Simulation summary

## θ-tantalum nitride, V_Ta defect
DFT-r2SCAN results
remark: not checked against measurements
lowest principal elastic dipole moment (positive sign: defect expands the lattice): -21.8 eV
intermediate eigenvalue of the elastic dipole tensor (positive for lattice expansion): -2.4 eV
highest principal component of the elastic dipole tensor, P_max (positive for expansion of the host): -2.4 eV

## low quartz (silica), As_Si–Hᵢ center, charge 0, C1 symmetry, local vibrational mode: the highest of 4, mainly a stretch of O-H
PBEsol at r2SCAN's lattice results
harmonic wavenumber: 3328 1/cm

## IGZO (No. 10), Mn_Ga defect, ordered cation arrangement, net magnetization 2 μB (q = +2), 3 μB (q = +1)
DD-r2SCAN results
remark: from an extrapolated curve; such values missed their lab check
relaxation energy in charge state +2, from the equilibrium geometry of charge state +1: 1.03 eV
Huang–Rhys factor S for relaxation in charge state +2 from the geometry of charge state +1: 25

## ligand dissociation step on Ru(0001) (SiH₂OC(CF₃)(CHC(CF₃)(O))* → hfac* + SiH₂*), hfac: hexafluoroacetylacetonate
optB88-vdW//rev-vdW-DF2 results
remark: the same calculation in rev-vdW-DF2 missed its lab check
E_a from the adsorbed reactant: 0.37 eV

## beta-Si3N4 (P63/m), V on Si's site, charge -1, 2 unpaired electrons
DFT-r2SCAN results
on-site force constant of V along the softest direction: 17.9 eV/Å²
V self-force constant in the principal direction of intermediate stiffness: 27.6 eV/Å²
maximum principal value of the onsite force-constant tensor Φ_ii of the vanadium atom: 28.6 eV/Å²

## [Ta(C₃H₄O₃)(OH)₃(H₂O)](aq), distorted octahedral, singlet, ligand bound by 1 alcohol O and 1 carboxyl O; ligand, in any protonation state: L-lactate
B3LYP-D4/C-PCM with no outer waters results
r(O–H) for the most positive H: 0.972 Å
zero-point energy correction: 356.3 kJ/mol
CN of Ta: 6

## [11̄0]-tilt symmetric (112) grain boundary in WSi₂ (C11b structure)
LAK + Landauer transport results
remark: the same calculation in r2SCAN missed its lab check on pure metals' clean boundaries; sensitive to the cell, as the crystal has few channels
ASR (area-specific resistance): 10.8 fΩ m²
mean electron reflectivity: 60.5 %
areal Landauer conductance: 0.05607 ×10¹⁵ S/m²

## MoP (P-6m2), free-standing 0.84 nm thick (10-10) film, 6 atomic layers, unlike faces with the top one P-terminated, with 9.7 N atoms/nm² adsorbed in an ordered layer on the top face
RPBE on rescaled r2SCAN geometries results
remark: this method missed its lab check on elements' work functions
average work function of the top and bottom surfaces: 4.49 eV

## bare Cu(111) surface, RuO4 adsorbed on a full inhibitor layer of HCOOH (bound by HCOOH → CHO2* + ½ H2; 6.7 per nm²), less one molecule per cell,, supercell area of 1.48 nm²
r2SCAN+rVV10 results
remark: not checked against measurements
E_ads of the molecule (negative = bound): -2.51 eV

## cleavage of the Ge-O bond in the Ge model cluster GeH₂(GeH₃)-OH by aqueous HCl, reactants plus 3 explicit H2O, preformed etchant complex conc. 1 M, associative mechanism
ωB97M-V/SMD//B3LYP-D4 results
remark: this method missed its lab check
electronic energy ΔE of the prereaction complex referenced to the free reactants: -43.3 kJ/mol
electronic energy of the first transition state (Ge–Cl bond formation with 2 hydrogen transfers) with respect to the isolated reactants: -24.9 kJ/mol
electronic energy of the intermediate adduct with respect to the isolated reactants: -58.5 kJ/mol
electronic energy of the product complex relative to the isolated reactants: -58.6 kJ/mol

## OH-terminated m-ZrO₂(1̄11) (4.5 bridging OH nm⁻²), C atom (in C5H7O2; bonded to H and 2 C) of reacted acetylacetone (enol) (split into C5H7O2 (on Zr) and H (on O)), surface concentration Γ = 0.75 nm⁻²
r2SCAN on r2SCAN+rVV10 geometries results
remark: other products may be lower
C Bader charge (ground state): -0.01 e
C Bader charge (core-hole state, incl. hole charge): -1.24 e
ΔN_Bader of the adsorbate (core-hole state minus ground state, overestimates charge transfer): 0.17

## NH₂* + O* → NH* + OH* on Si-terminated tetragonal MoSi₂(112)
rev-vdW-DF2 results
remark: not checked against measurements
reaction energy at infinite separation of the adsorbed species: -0.05 eV

## the gas-phase dissociative ionization e⁻ + ZrOI → ZrI + O⁺ + 2 e⁻
ωB97M-V//ωB97X-D3(BJ) results
remark: not checked against measurements; a ground state's spin is unsure
thermochemical threshold at 0 K: 21.57 eV

## gaseous SnPhCl3, name: trichloro(phenyl)tin
ωB97X-D3(BJ) results
center–ligand internuclear distance R(Sn–C): 2.088 Å
center–ligand internuclear distance R(Sn–Cl): 2.296 Å
minimum C-Sn-Cl angle: 111 °
maximum C–Sn–Cl valence angle: 114 °
Cl-Sn-Cl bond angle (min.): 106 °
largest chlorine–tin–chlorine bond angle: 109 °

## layered hexagonal AlN doped with 4.17 cat% Cr, held flat, fully relaxed, single Al₄₆Cr₂N₄₈ SQS
DFT-PBEsol results
remark: the same calculation in HSE06 missed its lab check
theoretical E_gap (counting any defect levels): 0.23 eV

## GaN (P63mc) with S on 2.78% of the N sites (1.2×10²¹ cm⁻³), periodic array of neutral dopants, at the undoped r2SCAN lattice
DFT-r2SCAN results
remark: not checked against measurements
average linear lattice expansion if the cell were free to relax: 0.714 %
relative c-axis expansion expected on cell optimization: 0.822 %
lattice strain ε_⊥c for an unconstrained cell: 0.659 %
dopant lattice expansion coefficient β = (Δa/a)/N: 5.85 Å³
theoretical band gap change due to dopant-induced lattice strain alone: -0.149 eV